Simulation summary

## Ag$_{2}$MgS$_{4}$Sb [No. 82]
r²SCAN+rVV10 results
product of resistivity and electron mean free path along the least favourable axis: 225 ×10⁻¹⁶ Ω m²
degree of spin polarization of the current: -46 %

## Ca$_{3}$O$_{7}$Ti$_{2}$ [No. 139]
r²SCAN results
mean Bader atomic volume of calcium: 12.1 Å³
mean Bader atomic volume of titanium: 6.4 Å³
mean Bader atomic volume of oxygen: 13.5 Å³

## HfPd$_{4}$Sc$_{5}$ [No. 123]
r²SCAN results
interband part of Im ε(ω) at a photon energy of 3 eV: 5.7
interband part of Im ε(ω) at a photon energy of 5 eV: 12

## Ni2Pt [Cm]
r²SCAN results
cell volume per atom: 13 Å³/atom

## AgMgPt$_{2}$ [No. 123]
r²SCAN results
interband part of Im ε(ω) at a photon energy of 3 eV: 12
interband part of Im ε(ω) at a photon energy of 5 eV: 5.6

## LaNbO$_{6}$Ti [No. 5]
r²SCAN results
occupation n_4d per Nb atom: 2.5
centre of gravity of the occupied Nb 4d states with respect to the top of the valence band: -3.43 eV
occupation n_2p per O atom: 4.8
centre of gravity of the occupied O 2p states with respect to the top of the valence band: -1.89 eV

## Y8CoSn2 [C2/m]
r²SCAN results
mean Bader atomic volume of yttrium: 24.1 Å³
mean Bader atomic volume of cobalt: 35.0 Å³
mean Bader atomic volume of tin: 44.5 Å³

## AlAu$_{2}$Zr$_{3}$ [No. 227]
r²SCAN results
mean atoms-in-molecules (AIM) charge on Zr: 1.04 e
mean atoms-in-molecules (AIM) charge on Au: -2.21 e
mean atoms-in-molecules (AIM) charge on Al: 1.35 e